Computed values

At the r²SCAN+rVV10 level, Ba$_{5}$Sr$_{3}$Ca$_{8}$Si$_{8}$ (Pm) shows a bulk modulus of 36 GPa.
At the r²SCAN level, Ta$_{6}$Ru$_{6}$SiTe$_{23}$ (Cm) shows a formation energy of -0.40 eV atom⁻¹.